Formula; System; Method; H-O distance at the transition state (a bond that the reaction forms) [Å]; In-O distance at the transition state (a bond that the reaction forms) [Å]; O-H distance at the transition state (a bond that the reaction breaks) [Å]; In-O distance at the transition state (a bond that the reaction breaks, shorter of two) [Å]; In-O distance at the transition state (a bond that the reaction breaks, longer of two) [Å]; Lower bound on the transition state's imaginary frequency [cm-1]
α-cristobalite SiO2(101) with 4.9 single silanols per nm²; reaction O-H* + In(acac)3 → O-In(acac)2* + Hacac (first ligand exchange), 1.63 nm² cell; r2SCAN+rVV10; 1.24; 2.18; 1.18; 2.18; 3.48; 358